Compound  Space group  System  Functional  Remark  Result
ScAlN2  Pmn21  neutral Sc vacancy, 32-atom cell  HSE06  -  calculated largest energy gap near the Fermi level 1.734 eV; calculated occupied-unoccupied gap 0.824 eV; total spin magnetic moment of the cell 3 Bohr magnetons; highest spin magnetic moment among all atomic sites 0.588 Bohr magnetons
trigonal Mg2Hg2Se3Te  P3m1, #156  Sb atom occupying a Te lattice site, site fraction 1/4  GGA-PBE  doubtful: the moment doesn't fit the electron count, so bands are partly filled on this k-mesh  total spin magnetic moment of the cell 0.667 Bohr magnetons; highest spin magnetic moment among all atomic sites 0.151 Bohr magnetons
AuCuSb2  P-3m1  (10-10) surface, 11.1 Å film  PBEsol+D3  doubtful: it includes the strain energy of another functional's geometry  γ_surf 1.02 J m-2
trigonal Mg2SnZn3S3Se3  P31m, #157  (10-10) slab, 12.1 Å thick  r²SCAN+D3(BJ)-ATM  -  E_vac − E_CBM 3.32 eV
rhombohedral Cd5SeTe4  R3m, #160  (0 1 0) slab, 6.8 Å thick  GGA-PBE  doubtful: it includes the strain energy of another functional's geometry  γ_surf 0.27 J m-2
Ru  -  (001) film, about 10 Å thick  GGA-PBE  -  a 2.693 Å; mean nearest-neighbour distance 2.634 Å; geometric thickness (center to center of the outermost atoms) 7.447 Å
willemite-II silicon nitride  -  neutral N vacancy defect, supercell size: 28 atoms, chemical potential limit: N-rich  LDA  -  formation energy E_f 5.87 eV
hexagonal europium digermanide (EuGe2)  P6/mmm, #191  -  MACE-MPA-0 (machine-learned potential)  -  cell volume per atom 24.3 A^3/atom